First-principles data

Formula & Space group & Case & Method & V/N [Å3/atom] \\
\hline
tetragonal NaCuMnGeO4 & I-4, No. 82 & - & r2SCAN+U & 12.9 \\
monoclinic FeCuC & C2/m, No. 12 & - & r2SCAN meta-GGA & 10.9 \\
monoclinic Zn3Ge3N4 & P2, No. 3 & - & r2SCAN meta-GGA & 13.1 \\
tetragonal La6CoIn2 & I4/mmm, No. 139 & - & r2SCAN meta-GGA & 31.9 \\
hexagonal BiScIrO6 & P-6c2, No. 188 & - & r2SCAN+rVV10 & 13.2 \\
TaNb4Fe4As4 & I4/m & - & r2SCAN meta-GGA & 14.9 \\
tetragonal Sc2WCoOs4B2 & P4/mbm, No. 127 & NM calculation & r2SCAN meta-GGA & 13.1 \\
triclinic Mg3O2(SeO3) & P-1, No. 2 & - & r2SCAN+rVV10 & 10.5 \\
orthorhombic Cs3SmSb2 & Ibam, No. 72 & - & r2SCAN+rVV10 & 50.4 \\
orthorhombic AcFeO3 & Imma, No. 74 & - & r2SCAN meta-GGA & 12.6 \\
monoclinic HfSn3O5 & P21/c, No. 14 & - & r2SCAN+rVV10 & 16.0 \\
monoclinic TiSeF8 & P21/c, No. 14 & - & r2SCAN+rVV10 & 14.0 \\
SrSc4Pd5 & P4/mmm & - & r2SCAN meta-GGA & 19.2 \\
trigonal ScZrTa2Fe8 & P3m1, No. 156 & - & r2SCAN meta-GGA & 14.1 \\
monoclinic Ti2MoCr & C2/m, No. 12 & - & r2SCAN meta-GGA & 15.5 \\
tetragonal V2GaSn & I4/mcm, No. 140 & - & r2SCAN meta-GGA & 17.3 \\